First-principles data

Formula & Case & Theory & Work function for an areal density of 11.2 adsorbates per nm² [eV] & Mean atoms-in-molecules (Bader) net charge per adsorbate at 11.2 per square nanometre [e] & Work function for an areal density of 12.0 adsorbates per nm² [eV] & Mean atoms-in-molecules (Bader) net charge per adsorbate at 12.0 per square nanometre [e] & Work function for an areal density of 13.8 adsorbates per nm² [eV] & Mean atoms-in-molecules (Bader) net charge per adsorbate at 13.8 per square nanometre [e] \\
\hline
rhodium (100) surface with adsorbed NH$_{2}$ & cell cross-section 1.16 nm^2 & rev-vdW-DF2 & 2.54 & -0.32 & 3.02 & -0.30 & 3.53 & -0.28 \\